DFT results

compound	space group	case	theory	result
NaAlBr4	P212121	-	DFT-HSE06	calculated smallest direct gap 5.40 eV
WTeO6	R-3	element: Te	r2SCAN, harmonic	lowest optical phonon frequency ω_opt(Γ) in r2SCAN (< 0 if imaginary) 182 cm^-1; r2SCAN wavenumber of the highest optical mode at Γ excluding the non-analytical term 974 cm^-1; minimum r2SCAN phonon frequency at cell-doubling zone-boundary points (negative if imaginary) 70 cm^-1; largest imaginary phonon frequency (r2SCAN, given as negative, 0 if none) 0 cm^-1; maximum phonon wavenumber at the r2SCAN level 983 cm^-1; mean vibrational frequency from the r²SCAN functional 409 cm^-1